* Pd3C (P6322): r2SCAN meta-GGA cell length a 5.045 Å, length of lattice vector c 4.770 Å, ρ 10.46 g/cm3, mean nearest-neighbour distance 2.068 Å
* GaFeI6 (Cm), P = 1 GPa: HSE06+D3 cell length a 13.19 Å, lattice constant b 7.997 Å, length of lattice vector c 7.342 Å, ρ 4.510 g/cm3, mean nearest-neighbour distance 2.517 Å, shortest bond length from Ga to its first coordination sphere 2.484 Å
* SnGe5 (Cm), P = 2 GPa: r2SCAN meta-GGA cell length a 15.18 Å, lattice constant b 4.061 Å, length of lattice vector c 9.723 Å, ρ 5.552 g/cm3, mean nearest-neighbour distance 2.464 Å, shortest bond length from Ge to its first coordination sphere 2.412 Å
* Mg3Cd2S3Se2 (Imm2), ε_biax = +0.8% in the (010) plane: r2SCAN meta-GGA cell length a 4.177 Å, lattice constant b 4.127 Å, length of lattice vector c 29.28 Å, ρ 3.631 g/cm3, mean nearest-neighbour distance 2.507 Å, shortest bond length from Cd to its first coordination sphere 2.562 Å
* CuAu2Sb (P4/mmm): r2SCAN meta-GGA cell length a 3.198 Å, length of lattice vector c 7.172 Å, ρ 13.12 g/cm3, mean nearest-neighbour distance 2.791 Å
* MoW2SiC4 (P3m1), ε_biax = -3% in the (0001) plane: r2SCAN meta-GGA cell length a 3.023 Å, length of lattice vector c 23.47 Å, ρ 9.650 g/cm3, mean nearest-neighbour distance 1.953 Å, shortest bond length from Si to its first coordination sphere 1.842 Å, maximum first-shell Si–neighbour separation r_max 1.931 Å
* Nb2PtS4Se2 (C2/m), ε_biax = +2.4% in the (010) plane: r²SCAN+D3(BJ) cell length a 12.46 Å, lattice constant b 3.289 Å, length of lattice vector c 10.18 Å, ρ 5.859 g/cm3, mean nearest-neighbour distance 2.434 Å, shortest bond length from S to its first coordination sphere 2.335 Å
* PdMnO4 (C2/m): r²SCAN+D3(BJ) cell length a 10.09 Å, lattice constant b 2.940 Å, length of lattice vector c 5.132 Å, ρ 5.692 g/cm3, mean nearest-neighbour distance 1.925 Å, conventional-cell β 120.2 deg